formula & space group & system & method & remark & result & experiment \\
\hline
AlGeTe3 & P-31m & (10-13)-oriented surface & r2SCAN+rVV10 & - & surface energy per unit area 0.24 J m⁻² & - \\
Fe4O5 & Cmcm & - & PBE0 & the magnetic order is undecided & net spin moment 0.50 μB per atom & - \\
211 MAX phase V2AlC & - & - & r2SCAN meta-GGA & - & α²F-weighted log-average phonon energy from r2SCAN 33.2 meV; r2SCAN London penetration depth λL in the clean limit 56 nm; clean-limit coherence length (r2SCAN) 1680 nm; r2SCAN product λ⟨ω²⟩ of EPC constant and mean square phonon frequency 643 meV² & - \\
2H-BaNiO3 & - & - & the RPA on the bulk modulus (on r2SCAN's orbitals) & - & bulk modulus in the random-phase approximation 95.6 GPa & - \\
CaPt2In7 & I4/mmm & (105)-oriented surface & r2SCAN+rVV10 & - & electron work function 3.99 eV & - \\
Fe2Co3Si & P-3m1 & - & r2SCAN meta-GGA & - & G 122 GPa; Young's modulus 308 GPa & - \\
Mn2CoB2 & Cmmm & - & r2SCAN meta-GGA & - & net spin moment 1.39 μB per atom & - \\
SmAu3Al7 & R-3c & - & r2SCAN meta-GGA & - & K0 112 GPa & - \\
Cd6MnO8 & Fm-3m & - & HSE06 hybrid DFT & - & highest magnetic moment on any atom 2.74 μ_B; magnetisation μ0M 0.00 T; FM stabilisation energy against the most favourable competing order -3 meV per magnetic atom & - \\
Sr2O(CN2) & C2/c & - & r2SCAN meta-GGA & - & V/N 16.3 Å³/atom & - \\
TiVCu & P4/nmm & - & r2SCAN meta-GGA & - & G 62 GPa; Young's modulus 160 GPa & - \\
Co(OH)2 & C2/m & - & r2SCAN+U+rVV10 & - & K0 67 GPa & Co(OH)2 (P-3m1): bulk modulus = 73.3 GPa \\
BiCrO3 & Pnma & - & r2SCAN+U & - & calculated density 8.80 g/cm³ & BiCrO3 (perovskite, C2/c): density = 8.715 g/cm³ (from unit-cell volume) \\
HfSnO4 & P2/c & (11-1)-oriented surface & r2SCAN meta-GGA & - & surface energy per unit area 1.39 J m⁻² & - \\
L10 NiPt & P4/mmm & - & r2SCAN with spin-orbit coupling, self-consistent & - & K (self-consistent r2SCAN+SOC) 3.27 MJ/m³; magnetocrystalline anisotropy energy (MAE) per magnetic atom from self-consistent r²SCAN calculations 0.535 meV & - \\
La2O2Te & I4/mmm & - & HSE06 hybrid DFT & - & enthalpy of formation -3.18 eV per atom & - \\